Calculated properties

Task: estimate the LDA result for Ag$_2$BeGeS$_4$ (space group I-42m).
Answer: elastic Debye temperature 308.4 K

Q: What does HISS give for CaMgTe$_2$ (space group P4/mmm)?
A: The elastic Debye temperature is 269.5 K.

Q: What does GGA-PBEsol give for Au$_2$SrZr (space group P4/mmm)?
A: The elastic Debye temperature is 192.3 K.

Task: estimate the HSE result for Al$_2$CuTi (space group P4/mmm).
Answer: elastic Debye temperature 551.8 K

Q: What does HSE give for TaPtCu (space group P-6m2)?
A: The elastic Debye temperature is 301.0 K.

Q: What does HSE give for Ni$_2$RuTi (space group P4/mmm)?
A: The elastic Debye temperature is 483.4 K.

Q: What does WC give for KMg4Sb3 (space group R-3m)?
A: The elastic Debye temperature is 249.8 K.

Q: What does GGA-PBEsol give for CaGeTe$_2$ (space group Pm)?
A: The elastic Debye temperature is 207.6 K.

Task: estimate the GGA-PBEsol result for BiCa$_4$IS$_2$ (space group I4/mmm).
Answer: elastic Debye temperature 278.1 K

Q: What does HSE give for YScC (space group P2/m)?
A: The elastic Debye temperature is 391.7 K.

Task: estimate the PET-OMat-S (machine-learned potential) result for PbS$_4$Sn (space group P2$_1$/c).
Answer: elastic Debye temperature 155.7 K

Task: estimate the PET-MAD-S 1.6 (machine-learned potential) result for AsBeCs (space group P6$_3$/mmc).
Answer: elastic Debye temperature 283.6 K

Task: estimate the GGA-PBEsol result for ordered Cs$_{0.75}$K$_{0.25}$AgO (space group P1).
Answer: elastic Debye temperature 128.7 K

Task: estimate the GGA-PBEsol result for CS$_2$Sc$_4$Se (space group P2/m).
Answer: elastic Debye temperature 552.5 K

Task: estimate the GGA-PBEsol result for BiBr$_6$CdIn (space group P312).
Answer: elastic Debye temperature 106.9 K

Task: estimate the GGA-PBEsol result for Ba$_2$CaSe$_3$ (space group P-3m1).
Answer: elastic Debye temperature 237.2 K

Q: What does GGA-PBEsol give for Cd2HgZnTe3S (space group Pmm2)?
A: The elastic Debye temperature is 174.3 K.

Task: estimate the GGA-PBEsol result for CdPbS$_2$Sn$_4$Te$_4$ (space group Cm).
Answer: elastic Debye temperature 197.4 K

Q: What does WC give for CsHgNaTe$_2$ (space group I-4m2)?
A: The elastic Debye temperature is 135.2 K.

Q: What does GGA-PBEsol give for Mg3Be3Se4Te2 (space group P3m1)?
A: The elastic Debye temperature is 272.3 K.

Task: estimate the GGA-PBEsol result for SeV (space group P-6m2).
Answer: elastic Debye temperature 499.2 K

Q: What does GGA-PBEsol give for RhCu2Ga (space group P4/mmm)?
A: The elastic Debye temperature is 403.6 K.

Task: estimate the GGA-PBEsol result for GaAlAsSb (space group Pmm2).
Answer: elastic Debye temperature 301.4 K

Q: What does r²SCAN give for Ti2TaBi (space group P4/mmm)?
A: The elastic Debye temperature is 314.5 K.

Task: estimate the GGA-PBEsol result for AgAuScY (space group P4mm).
Answer: elastic Debye temperature 246.6 K

Task: estimate the GGA-PBEsol result for AsBaPd (space group P-6m2).
Answer: elastic Debye temperature 221.2 K

Task: estimate the MACE-MPA-0 (machine-learned potential) result for Br$_5$ClCs$_2$Ru (space group I4mm).
Answer: elastic Debye temperature 111.0 K

Q: What does optB88-vdW give for CsIrTe$_2$ (space group P6$_3$/mmc)?
A: The elastic Debye temperature is 190.1 K.

Task: estimate the GGA-PBEsol result for GaLiO$_4$Zn$_2$ (space group I-42m).
Answer: elastic Debye temperature 435.1 K

Q: What does PET-OMAD-S (machine-learned potential) give for ordered Ba$_{0.75}$Sr$_{0.25}$GaSi (space group P-6m2)?
A: The elastic Debye temperature is 313.5 K.

Task: estimate the PET-MAD-S 1.6 (machine-learned potential) result for ordered AlP$_{0.25}$As$_{0.5}$Sb$_{0.25}$ (space group Pmm2).
Answer: elastic Debye temperature 373.2 K

Task: estimate the optB88-vdW result for ordered LiBa$_{0.5}$Ca$_{0.5}$As (space group P-3m1).
Answer: elastic Debye temperature 332.6 K